Cu4Zn4Al (space group I4/mmm, tetragonal), (100) surface, 7.8 Å film | MS-PBEl (remark: doubtful: it includes the strain energy of another functional's geometry) | surface energy σ 1.35 J m⁻²
Ta2Pd4Hg3 (space group C2/m, monoclinic) | GGA-PBEsol | average distance from Hg to its 12 nearest neighbors 2.892 Å